First-principles data

1. Zr-O bond breaking by HF(aq) in ZrO2 modeled as a Zr(OH)3-OZr(OH)3 cluster, 3 additional explicit waters, etchant concentration 1 mol L⁻¹, via initial coordination of the entering ligand to the metal, not the lowest route located: PBE0-D3(BJ)/SMD//B3LYP-D4 (remark: this method missed its lab check; the metal has fewer neighbors than in many solids, so may react far more easily than its film; the metal may hold too few waters; ωB97M-V's barriers on metals are below measured ones; forms with a further bridge, which can be much lower, were left out) largest free energy barrier at 25 °C measured from the reactants or any preceding minimum 45.0 kJ/mol
2. aqueous cleavage of the Si-H bond of Si(OSiH3)3-H (a cluster model of silicon's native oxide) by water (helped by H3PO4), associative attack at 1 molar etchant, with 3 more water molecules included explicitly: PBE0-D3(BJ)/SMD//B3LYP-D4 (remark: this method missed its lab check; the change with temperature is unreliable) decadic logarithm of the Eyring–Polanyi rate per bond in s⁻¹ at 80 °C with etchant at 1 mol dm⁻³ -4.2, decadic logarithm of the Eyring–Polanyi rate per bond in s⁻¹ at 160 °C with etchant at 1 mol dm⁻³ -3.1
3. amorphous In-Ga-Zn oxide (In:Ga:Zn = 5:1:6), In atom (bonded to 6 O; to 5 O without the defect; 3.35 Å from the defect) at an O vacancy (charge +2; the missing O was bonded to 2 In and 1 Zn; nearest metals Zn at 2.1 Å, In at 2.4 Å, In at 2.4 Å, Zn at 3.0 Å and In at 3.3 Å): LAK on r2SCAN geometries (remark: such values missed their lab check, which had only other elements; a learned potential made the glass; includes a lasting rearrangement of the glass) QCC C_Q for In-115 61 MHz
4. Si(100)-(2×1), with one H on each dimer atom, etch step (*Si)2(*SiH)SiF + HF(g) + H2O(g) → (*Si)2SiF2 + *SiH2 + H2O(g) (HF breaking the Si-Si dimer bond, with H2O as the proton's relay; biaxially strained by -2%), 1.14 nm² cell: HSE06-D3(BJ)//r2SCAN+rVV10 with a ωB97M-V cluster correction (remark: not checked against measurements) energy change on co-adsorbing the two unreacted molecules (negative means bound) -0.73 eV, ΔE_rxn with reactants and products at infinite separation -1.53 eV, energy change on forming the adsorbed products from the separated reactants -1.73 eV, desorption energy E_des of the volatile product 0.20 eV
5. amorphous phase of In-Ga-Zn-O with 5:1:3 cation stoichiometry, O atom (bonded to 1 In, 1 Ga and 1 Zn at 1.82 to 2.03 Å), quenched, defect-free, sample ID 2: r2SCAN (remark: such values missed their lab check; a learned potential made the glass) nuclear quadrupole coupling constant C_Q of ¹⁷O 5.44 MHz, η_Q 0.14
6. sinoite (disilicon dinitride oxide), B_Si–V_N, charge -1, spin 1/2, about C1 symmetry, nucleus: B with 1 O at 1.42 Å and 2 N at 1.50 to 1.54 Å, part of the defect and with the most spin: r2SCAN on HSE06 geometries (remark: this charge is never the stable one; in a test radical the isotropic part was over 25% off the all-electron value) isotropic hyperfine parameter a for ¹¹B 100 MHz, dipolar hyperfine coupling T of ¹¹B (A∥ = a_iso + 2T) 17.0 MHz
7. aluminum (space group Fm-3m), isobaric, 4 GPa hydrostatic pressure: PBEsol length of lattice vector a 3.958 Å; vs experiment: Al (fcc, Fm-3m) at ambient pressure: a = 4.04 Å (298 K)
8. NH3 adsorbed on fluorinated hexagonal La2O3(0001), with 15.0 F per nm², undissociated, 0.83 molecules/nm²: r2SCAN+rVV10 (remark: not checked against measurements; one of several forms of this termination; the surface is metastable, as it has a lower form) adsorbate binding energy E_b (more negative = stronger binding) -0.93 eV
9. polar orthorhombic (Pca21) ZrO2 with Ti on 6.25% of the cation sites, (001) film at 0% biaxial strain, one quasi-random Zr30Ti2O64 cell, lowest unconstrained path found for polarization reversal in 32 formula units: r2SCAN+rVV10 (remark: not checked against measurements) switching barrier E_b 28.2 meV per formula unit
10. amorphous InGaZnO4 generated with a cooling rate of 270 K/ps, O atom (neighbours Zn at 1.89 Å (which has 4 O), Zn at 2.00 Å (4 O), Zn at 2.02 Å (4 O), In at 2.23 Å (6 O)), defect-free, melt-quenched sample 1, broadened by 1 eV, energy scale aligned to the experimental peak of ZnO: LAK with a full core hole on r2SCAN geometries (remark: not checked against measurements; a learned potential made the glass) absolute height of the 1st of 3 peaks in the oxygen K-edge absorption spectrum 1.03 Mb, σ_peak (O K-edge, 2nd of 3 peaks) 0.68 Mb, oxygen K-edge X-ray absorption cross section at peak 3 of 3 0.41 Mb
11. bare Ru(0001), reaction Ru(EtCp)(dmpd) → C14H19Ru* + H* (by C-H scission; Ru(EtCp)(dmpd) = (2,4-dimethylpentadienyl)(ethylcyclopentadienyl)ruthenium) at a full inhibitor layer of acetylacetone (enol) (bound by Hacac → C5H7O2* + ½ H2; 2.5 per nm²), 1.57 nm² cell, gas at 10 Pa: transition-state theory on r2SCAN+rVV10 (remark: not checked against measurements; assumes that the H is carried off; the inhibitors move aside, over an unknown barrier; with estimated vibrations) log10 of the net turnover frequency in s⁻¹ at 150 °C, neglecting competing reactions -8.0, log10 of the net turnover frequency in s⁻¹ at 250 °C, neglecting competing reactions -6.7, log10 of the net turnover frequency in s⁻¹ at 350 °C, neglecting competing reactions -5.7
12. clean TiN (100) facet, reaction phenol → C6H5O* + H* (by C-H scission, with the H going to the surface's N), 1.16 nm² slab cell, gas phase at 10 Pa: transition-state theory on r2SCAN+rVV10 (remark: this method missed its lab check on sticking probabilities; the product can fall back, so it assumes a further step that takes 1 s; with estimated vibrations) log10 of the net turnover frequency in s⁻¹ at 150 °C, neglecting competing reactions -13.8, log10 of the net turnover frequency in s⁻¹ at 250 °C, neglecting competing reactions -13.7, log10 of the net turnover frequency in s⁻¹ at 350 °C, neglecting competing reactions -13.7, log10 of the net turnover frequency in s⁻¹ at 450 °C, neglecting competing reactions -13.6
13. CuInP2S6 single layer adopting the CuInP2S6-type lattice, P_up state at a biaxial strain of +4%, relaxed from a polar geometry: r2SCAN (remark: not checked against measurements) calculated bandgap energy 1.6 eV
14. non-crystalline In-Zn oxide of metal composition In:Zn = 1:3, Zn atom (bonded to 3 O; to 4 O without the defect; 2.19 Å from the defect) at an O vacancy (charge 0; the missing O was bonded to 4 Zn; nearest metals Zn at 1.5 Å, Zn at 1.9 Å, Zn at 2.2 Å, Zn at 2.3 Å and Zn at 3.3 Å): LAK on r2SCAN geometries (remark: such values missed their lab check; a learned potential made the glass; includes a lasting rearrangement of the glass) nuclear quadrupole coupling constant C_Q of ⁶⁷Zn -15.0 MHz
15. perovskite LaAlO3, (111) film at 0% biaxial strain, space group Imma, pseudocubic axes a ≤ b ≤ c: LDA (remark: not checked against measurements) length of lattice vector a 3.740 Å, unit-cell dimension b 3.754 Å, c-axis length 3.755 Å, formula unit volume V_fu 52.72 Å^3, mean octahedron–anion–octahedron bond angle 169.4 °, largest deviation of α, β or γ from 90° 0.2 °
16. amorphous phase of In-Ga-Zn-O with 1:3:6 cation stoichiometry, O atom (bonded to 2 Ga and 1 Zn; 2.86 Å from the defect) at an O vacancy holding two H (charge +2; as one H on metal and a hydroxyl; the missing O was bonded to 1 Ga and 3 Zn; nearest metals Ga at 1.7 Å, Zn at 2.0 Å, Zn at 2.1 Å, Zn at 2.4 Å and Ga at 3.3 Å): HSE06 on r2SCAN geometries (remark: such values missed their lab check; a learned potential made the glass; includes a lasting rearrangement of the glass) nuclear quadrupole coupling constant C_Q of ¹⁷O 5.09 MHz